Computed values

PET-OMat-S+D3(BJ) (machine-learned potential) predicts that triclinic As2TeSeCl2 (space group #2) (remark: doubtful: the cell and its end members may not have kept one structure) has an alloy formation enthalpy from the C2/m parent compounds AsSeCl and AsTeCl of 3.908 meV atom⁻¹.